Sc2Te3 (R-3, #148) by r2SCAN meta-GGA → density 5.13 g/cm³, energy above competing phases -53 meV/atom, cohesive energy 4.42 eV/atom [lab value: Sc2Te3 (Sc2Te3 type, rhombohedral, R-3m): density 5.26 g/cm³ (298 K); Sc2Te3 (phase not stated): cohesive energy 4.38 eV per atom (heats of formation)]
W5CuC4 (P-6m2) by r2SCAN meta-GGA → density 15.08 g/cm³, energy above competing phases 166 meV/atom, cohesive energy 7.40 eV/atom, states at Fermi level 0.42 per eV per atom
Sr5TeSe4 (R-3m) by r²SCAN+rVV10 → density 4.62 g/cm³, energy above competing phases 10 meV/atom, cohesive energy 4.61 eV/atom
Ag5CdBeAl5Te12 (C2) by HSEsol → density 5.49 g/cm³, energy above competing phases 22 meV/atom
Hf2Sb2SnZn (P-4m2, #115) by r2SCAN meta-GGA → density 9.76 g/cm³, cohesive energy 4.10 eV/atom, states at Fermi level 0.563 per eV per atom
Sr3La4Ge13 (Cmcm) by GGA-PBEsol → density 6.07 g/cm³, energy above competing phases 32 meV/atom, states at Fermi level 0.43 per eV per atom
N42Ti35Zr (P1, #1) by r2SCAN meta-GGA → density 4.92 g/cm³, energy above competing phases 52 meV/atom, cohesive energy 6.54 eV/atom, states at Fermi level 0.17 per eV per atom
Ga5V5O20·H2O (P1) by r2SCAN meta-GGA → density 2.79 g/cm³, energy above competing phases 44 meV/atom, cohesive energy 5.26 eV/atom
AlGePt3Si (P2_1/c, #14) by r2SCAN meta-GGA → density 12.64 g/cm³, energy above competing phases 11 meV/atom, cohesive energy 5.62 eV/atom, states at Fermi level 0.21 per eV per atom
Hf2KN4Ti (R-3m, #166) by r2SCAN meta-GGA → density 8.19 g/cm³, cohesive energy 6.29 eV/atom, states at Fermi level 0.265 per eV per atom
Zn(NO3)2 (I-42d) by r²SCAN+U+rVV10 → density 2.52 g/cm³
Au4NaY2 (I4/mmm, #139) by r2SCAN meta-GGA → density 10.57 g/cm³, energy above competing phases 60 meV/atom, cohesive energy 4.02 eV/atom, states at Fermi level 0.50 per eV per atom
lead-tin yellow type I (O4Pb2Sn) (P4_2/mbc, #135) by r2SCAN meta-GGA → density 8.06 g/cm³, cohesive energy 4.43 eV/atom
InTe (Fm-3m) by r²SCAN+rVV10 → density 6.79 g/cm³, energy above competing phases 48 meV/atom, cohesive energy 2.97 eV/atom, states at Fermi level 0.45 per eV per atom [lab value: InTe (tetragonal, I4/mcm): density 6.29 g/cm³]
BCuO2 (Fddd, #70) by r2SCAN meta-GGA → density 2.98 g/cm³, energy above competing phases 309 meV/atom, cohesive energy 5.46 eV/atom
O4Pb2Th (P4_2/mbc, #135) by r²SCAN+U → density 7.68 g/cm³, energy above competing phases 180 meV/atom
AmB16Y7 (P6/mmm, #191) by r2SCAN meta-GGA → density 5.88 g/cm³, energy above competing phases 51 meV/atom, cohesive energy 6.00 eV/atom, states at Fermi level 0.33 per eV per atom
Cs2GaSSe4Ta (C2, #5) by r²SCAN+rVV10 → density 5.12 g/cm³, energy above competing phases 19 meV/atom, cohesive energy 4.18 eV/atom
Fe5MgO24V6 (P1, #1) by r²SCAN+U → density 3.53 g/cm³, energy above competing phases 28 meV/atom
CdGeN2 (I-42d, #122) by r²SCAN+rVV10 → density 6.81 g/cm³, energy above competing phases 9 meV/atom, cohesive energy 3.88 eV/atom
Au2Cu6Pd4Y (Immm, #71) by r2SCAN meta-GGA → density 11.27 g/cm³, energy above competing phases 18 meV/atom, cohesive energy 4.22 eV/atom, states at Fermi level 0.34 per eV per atom
Al2Te3 (C2/m, #12) by r²SCAN+D4 → density 4.29 g/cm³, energy above competing phases 30 meV/atom [lab value: Al2Te3 (hexagonal): density 4.5 g/cm³ (298 K)]
Ca6Bi2S9 (C2/c) by r2SCAN meta-GGA → density 3.74 g/cm³, energy above competing phases 36 meV/atom, cohesive energy 4.39 eV/atom
InNbO3 (P2_1/c, #14) by r²SCAN+rVV10 → density 5.98 g/cm³, energy above competing phases 25 meV/atom, cohesive energy 5.96 eV/atom